First-principles data

Formula, Case, Theory, Remark, Incorporation energy (negative if favourable) [eV]
"clean Si(001)-2×1, with its top layer of Sb", "reaction In (adatom) + Sb (top layer) → In (top layer) + Sb (adatom) (incorporation of an adatom), 2.36 nm² cell", r2SCAN+rVV10, not checked against measurements; includes a rearrangement of the surface, 0.59
unpassivated clean GaN(10-10) surface, "reaction Si (adatom) + Ga (top layer) → Si (top layer) + Ga (adatom) (incorporation of an adatom), 1.32 nm² cell", rev-vdW-DF2//r2SCAN+rVV10, not checked against measurements, -1.67
unpassivated clean GaN(11-20) surface, "reaction Al (adatom) + Ga (top layer) → Al (top layer) + Ga (adatom) (incorporation of an adatom), 1.14 nm² cell", r2SCAN+rVV10, not checked against measurements; includes a rearrangement of the surface, -1.74
clean AlN(11-20), "reaction Mg (adatom) + Al (top layer) → Mg (top layer) + Al (adatom) (incorporation of an adatom), 1.07 nm² cell", ωB97M-V//r2SCAN+rVV10, not checked against measurements, 0.54
adsorbate-free Si(001)-(2×1) strained biaxially by +1.5% in the surface plane, "reaction Sn (adatom) + Si (top layer) → Sn (top layer) + Si (adatom) (incorporation of an adatom), 2.44 nm² cell", RPBE//r2SCAN+rVV10, not checked against measurements, 0.21
"bare silicon (001) wafer surface, 2×1 reconstructed", "reaction N (adatom) + Si (top layer) → N (top layer) + Si (adatom) (incorporation of an adatom), 2.36 nm² cell", rev-vdW-DF2//r2SCAN+rVV10, not checked against measurements, -0.34
"clean antimony-terminated silicon (001) surface, 2×1", "reaction C (adatom) + Sb (top layer) → C (top layer) + Sb (adatom) (incorporation of an adatom), 2.36 nm² cell", r2SCAN+rVV10, not checked against measurements; a structure isn't fully relaxed; includes a rearrangement of the surface, -2.18
unpassivated clean AlN(10-10) surface, "reaction Si (adatom) + Al (top layer) → Si (top layer) + Al (adatom) (incorporation of an adatom), 1.23 nm² cell", RPBE//r2SCAN+rVV10, not checked against measurements, 0.14
unpassivated clean InN(10-10) surface, "reaction Ga (adatom) + In (top layer) → Ga (top layer) + In (adatom) (incorporation of an adatom), 1.61 nm² cell", rev-vdW-DF2//r2SCAN+rVV10, not checked against measurements, -1.18
unpassivated clean InN(10-10) surface, "reaction Be (adatom) + In (top layer) → Be (top layer) + In (adatom) (incorporation of an adatom), 1.61 nm² cell", RPBE//r2SCAN+rVV10, not checked against measurements; a carrier lies partly on the slab's underside, -1.77
"clean antimony-terminated silicon (001) surface, 2×1", "reaction Si (adatom) + Sb (top layer) → Si (top layer) + Sb (adatom) (incorporation of an adatom), 2.36 nm² cell", r2SCAN+rVV10, not checked against measurements; includes a rearrangement of the surface; its electronic state is in doubt, -0.51
clean InP(110), "reaction Ga (adatom) + In (top layer) → Ga (top layer) + In (adatom) (incorporation of an adatom), 1.47 nm² cell", rev-vdW-DF2//r2SCAN+rVV10, not checked against measurements, -0.58